formula, space group, system, theory, remark, result
the reaction CFO* → CO* + F* on Rh(100), -, -, r2SCAN+rVV10//rev-vdW-DF2, not checked against measurements, reaction energy with each species adsorbed separately -0.80 eV
bond-breaking step CH3CH(CH3)OH* → CH3CH(CH2)OH* + hydrogen adatom on molybdenum (110) with a preadsorbed CH2CHCH2 density of 2.7 nm⁻², -, 1.12 nm² cell, optB88-vdW//rev-vdW-DF2, the same calculation in rev-vdW-DF2 missed its lab check on clean surfaces' barriers, "intrinsic activation energy of the surface step, from the adsorbed reactant 1.05 eV; E_TS(covered) − E_TS(clean), both relative to the gas phase 0.55 eV"
the gas-phase protolysis Ti(CH3)Cl3 + (CH3)2NNH2 → Ti(CH3N(CH3)NH)Cl3 + CH4, -, -, PBE0-D3(BJ)//ωB97X-D3(BJ), the same calculation in ωB97M-V missed its lab check on transition metals' reaction enthalpies, enthalpy of reaction at 298 K -165.3 kJ mol⁻¹
silicon carbide, "F-43m, No. 216", "substitutional Nb on the Si site at the Si-core 90° Shockley partial, Burgers vector 1/6⟨112⟩, line along ⟨110⟩, glide plane (111), core structure: glide set, with the double-period reconstruction, one defect per 12.3 Å of line", dielectric-dependent r2SCAN hybrid on r2SCAN geometries, the same calculation in r2SCAN missed its lab check in Si, "segregation energy to the dislocation for charge state +1, sign chosen so that positive means attraction 0.96 eV"
(001)-oriented polar orthorhombic Hf0.5Zr0.5O2 (space group Pca2_1) between short-circuited (111)-oriented nickel electrodes, -, "8 cation planes thick, ordered alloy, fcc Ni strained to fit the film, abrupt single-domain model, polarization counted from cubic fluorite", PBEsol with a finer k-mesh on r2SCAN+rVV10 geometries, the same calculation in r2SCAN+rVV10 missed its lab check; includes any change in the interface's bonding, ferroelectric modulation of the electron barrier height (polarisation away from minus towards the electrode) -0.67 eV
SiH3Cl adsorbed on Si-terminated PtSi(011) (axes b < a < c) precovered with 4.4 PF3 per nm², -, 1.58 nm² cell, rev-vdW-DF2, this method missed its lab check on clean surfaces; the layer rearranges into a lower form than its reference; the search may have missed a lower arrangement of the layer, adsorption energy E_ads (negative = bound) -0.30 eV; shift in adsorption energy vs. the clean surface (positive if weaker) 0.02 eV
amorphous In-Ga oxide (In:Ga = 3:1), -, "O atom (neighbours In at 2.14 Å (which has 4 O), In at 2.15 Å (5 O), In at 2.29 Å (5 O), In at 2.37 Å (6 O)), defect-free, quenched sample 6", r2SCAN ΔSCF, not checked against measurements; a learned potential made the glass, O 1s core-level binding energy shift relative to the O average in the defect-free film 0.54 eV
the second transition state in the aqueous oxidation of the Cd-S bond of Cd(OH)(H2O)2-SH (a cluster model of CdS) by H2O2, -, "3 further explicit waters, etchant at 1 mol/L, multistep oxidation; at this point: S-O forms, Cd-S breaks, O-O breaks and H transfer", ωB97M-V/SMD//B3LYP-D4, "probably too high, as this functional overestimates saddles with a long O-O bond", bond order (Wiberg) of the Cd–S linkage to the departing fragment 0.23; IAO charge on the central Cd atom 1.54 e; IAO atomic charge on the departing S atom -0.56 e
zincblende gallium arsenide, -, "chromium dopant on a gallium site (CrGa), charge -1, spin 2, about Cs symmetry, nucleus: As with 3 Ga at 2.41 to 2.44 Å and 1 Cr at 2.48 Å, 2.48 Å from the atom with the most spin", DD-PBE0 on HSE06 geometries, the isotropic part lacks core polarization, Fermi contact hyperfine constant of ⁷⁵As -32.8 MHz; axial hyperfine interaction parameter b for ⁷⁵As (where A∥ = a + 2b) -6.78 MHz
amorphous In-Zn oxide (In:Zn = 2:1), -, "O atom (bonded to 3 In at 2.05 to 2.09 Å), defect-free, quenched sample 5", HSE06 on r2SCAN geometries, such values missed their lab check; a learned potential made the glass, ¹⁷O quadrupole coupling constant (C_Q) 5.59 MHz
InAlP2, P-4m2, Bi on Al's site, r²SCAN, -, "unpaired-spin count for q = +2 0.0; unpaired-spin count for q = +1 1; unpaired-spin count for q = 0 0.0; local magnetic moment on the Bi atom in charge state +1, within its PAW sphere -0.01 μ_B"
amorphous SiO2 with 4.1 OH/nm², -, "band of the O-H stretch of OH bonded to Si (2 modes per cell) at the reacting site before the step O-H* + SiMe3(NEt2) → O-SiMe2(NEt2)* + CH4, 1.5 nm² cell", r2SCAN+rVV10, "not checked against measurements; one small patch, and a learned potential made the glass", IR band intensity per simulation cell (electric field along the surface normal) 65 km/mol